transition-state theory on optB88-vdW//r2SCAN+rVV10 run on Ru(0001)-(2×2)-O (0.25 ML, hcp sites), tetrakis(tert-butoxo)hafnium adsorbed, 1.76 nm² cell (remark: not checked against measurements; includes a rearrangement of the surface) finished: Arrhenius E_des for intact molecular desorption at 250 °C = 1.81 eV, lg(k_des/s⁻¹), molecular desorption, T = 150 °C = 2.3, lg(k_des/s⁻¹), molecular desorption, T = 250 °C = 6.5, lg(k_des/s⁻¹), molecular desorption, T = 350 °C = 9.2, lg(k_des/s⁻¹), molecular desorption, T = 450 °C = 11.2
rev-vdW-DF2//r2SCAN+rVV10 run on bare (100) face of TiN, reaction [C2H5O]* + Mo(CO)6 → [C2H5O]Mo(CO)5* + CO at a full inhibitor layer of ethanol (bound by EtOH → C2H5O* + ½ H2; 6.7 per nm²), 1.78 nm² cell (remark: not checked against measurements; from a constrained structure, not a true saddle; its electronic state is in doubt) finished: Ea from the adsorbed state = 4.49 eV
transition-state theory on HSE06-D3(BJ)//r2SCAN+rVV10 run on amorphous HfO2 with 6.7 OH/nm², HfCl4 adsorbed on a full inhibitor layer of 1,2-ethanedithiol (bound by ethanedithiol + OH* → C2H5S2* + H2O; 3.3 per nm²), 1.19 nm² cell, gas at 10 Pa (remark: not checked against measurements; one patch of a glass that a learned potential made; with estimated vibrations) finished: log10(θ) at adsorption-desorption equilibrium for the intact molecule, 250 °C, reactions ignored = -2.0
r2SCAN+rVV10 run on β-Si3N4(0001) with 6.0 OH and 6.0 NH per nm², carrying the product of O-H* + Ru(dmpd)2 → O-Ru(dmpd)* + Hdmpd, reaction Ru(dmpd)* + H2 → RuH* + Hdmpd, 1.50 nm² cell (remark: not checked against measurements; a spin crossing wasn't calculated; the precursor's own reaction is doubtful; the saddle may be that of another motion; the slab has a lower form) finished: Ea from the adsorbed state = 0.43 eV, apparent activation energy relative to the separated reactants = 0.13 eV
transition-state theory on optB88-vdW//r2SCAN+rVV10 run on W(110) with a (2×1) overlayer of 0.5 ML O in threefold hollow sites, reaction Ru(tmm)(CO)3 → Ru(tmm)(CO)2* + CO* (Ru(tmm)(CO)3 = tricarbonyl(trimethylenemethane)ruthenium) at a full inhibitor layer of aniline (bound by aniline → C6H6N* + ½ H2; 3.5 per nm²), 1.70 nm² cell, gas at 10 Pa (remark: not checked against measurements; from a constrained structure, not a true saddle; the final products' energy is unknown; with estimated vibrations) finished: log10 of the net rate per site in s⁻¹ at 150 °C, ignoring competing reactions = -42.0, log10 of the net rate per site in s⁻¹ at 250 °C, ignoring competing reactions = -34.5, log10 of the net rate per site in s⁻¹ at 350 °C, ignoring competing reactions = -29.4
transition-state theory on rev-vdW-DF2//r2SCAN+rVV10 run on bare Cu(111), reaction RuO4 → RuO3* + O* at a full inhibitor layer of butyl(dimethylamino)dimethylsilane (bound by SiMe2(nBu)(NMe2) → SiC8H20N* + ½ H2; 1.3 per nm²), 1.48 nm² cell, gas at 10 Pa (remark: not checked against measurements; the product can fall back, so it assumes a further step that takes 1 s; with estimated vibrations) finished: log10 of the net rate per site in s⁻¹ at 150 °C, ignoring competing reactions = -13.1, log10 of the net rate per site in s⁻¹ at 250 °C, ignoring competing reactions = -10.4, log10 of the net rate per site in s⁻¹ at 350 °C, ignoring competing reactions = -8.6
transition-state theory on optB88-vdW//r2SCAN+rVV10 run on amorphous SiO2 with 4.1 OH/nm², MoO2Cl2 adsorbed on a full inhibitor layer of octylphosphonic acid (bound by OctPO3H2 + OH* → PC8H18O3* + H2O; 4.1 per nm²), less one molecule per cell,, 1.45 nm² cell, gas at 10 Pa (remark: not checked against measurements; one patch of a glass that a learned potential made; the reference layer relaxed to a lower form; the slab has a lower form; with estimated vibrations) finished: log10(θ) at adsorption-desorption equilibrium for the intact molecule, 400 °C, reactions ignored = -9.4
transition-state theory on HSE06-D3(BJ)//r2SCAN+rVV10 run on Si(110) surface with each topmost Si atom capped by one hydrogen atom, reaction Si-H* + Hf(MeCp)2Me(OMe) → Si-Me* + HfH(MeCp)2(OMe) (Hf(MeCp)2Me(OMe) = methoxo(methyl)bis(methylcyclopentadienyl)hafnium), 1.25 nm² cell, gas at 10 Pa (remark: r2SCAN+rVV10 missed its lab check on sticking probabilities; with estimated vibrations) finished: log10 of the net rate per site in s⁻¹ at 150 °C, ignoring competing reactions = -18.3, log10 of the net rate per site in s⁻¹ at 250 °C, ignoring competing reactions = -15.2, log10 of the net rate per site in s⁻¹ at 350 °C, ignoring competing reactions = -13.2, log10 of the net rate per site in s⁻¹ at 450 °C, ignoring competing reactions = -11.7
rev-vdW-DF2//r2SCAN+rVV10 run on pristine Mo(110), reaction Mo(CO)6 → Mo(CO)6* (between the inhibitors) at a full inhibitor layer of iodoethane (bound by EtI → C2H5* + I*; 2.6 per nm²), less one molecule per cell,, 1.54 nm² cell (remark: not checked against measurements; the inhibitors move aside, over an unknown barrier; the top is only an upper limit; the top may be a constrained point on the way into the layer) finished: apparent activation energy relative to the separated reactants = -0.97 eV
rev-vdW-DF2//r2SCAN+rVV10 run on wurtzite CoO(0001) with 5.7 bridging OH per nm² (a model of cobalt's native oxide), carrying the product of Ru(dmbd)(CO)3 → Ru(dmbd)(CO)2* + CO, reaction Ru(dmbd)(CO)2* + H2 → Ru(dmbd)(CO)(H2)* + CO, 1.40 nm² cell (remark: not checked against measurements; a higher saddle may lie on the way; a lower path may exist; other bonds change too; the ligand could probably leave far faster unaided; this method nearly closes the oxide's gap) finished: Ea from the adsorbed state = 1.15 eV, apparent activation energy relative to the separated reactants = 1.08 eV